DFT results

1. rebonded SB steps on clean Si(001)-(2×1), reaction C2H2(g) → C2H2* (addition to dangling bonds; one C atom bonds to each site) at two neighbouring rebonded atoms at a step's foot (bare Si and bare Si), 4.73 nm² surface cell: r2SCAN+rVV10 (remark: the saddle may be that of another motion; the steps were kept buckled, though a level form with spins is lower in some methods) TS bond distance C-Si, shorter of the two bonds formed in the reaction 2.04 angstrom, distance between C and Si at the transition state, the longer of two bonds the reaction forms 3.66 angstrom, lower-bound estimate of the transition structure's imaginary frequency 38 cm⁻¹